Simulation summary

Ru2CuPtO8 (ruthenium copper platinum oxide) (Immm) ((100)-plane biaxial strain: -1%) was studied in r2SCAN, where its atomic volume equals 10 Å³ per atom.